Simulation summary

one Rh atom on a free-standing 1H-WS2 sheet with an O impurity on one S site of the upper surface, transition state for permeation through the layer
functional: r2SCAN+rVV10
out-of-plane position relative to the sheet center plane: 0.26 Å
Q_B(Rh): 0.13 e
Hirshfeld magnetic moment of Rh: 0.39 Bohr magnetons
total spin moment of the cell: 1 Bohr magnetons
minimum Rh–O separation: 2.03 Å
minimum Rh–S separation: 2.27 Å

GaInO4Zn (R3m), point defect P(In)
functional: HSE06 + a hydrogenic model with r2SCAN's band mass
remark: the host's gap may be too narrow
(2+/+) charge transition level above the VBM: 2.93 eV
(2+/+) charge transition level below the CBM: 0.11 eV
(+/0) charge transition level above the VBM: 3.01 eV
(+/0) charge transition level below the CBM: 0.03 eV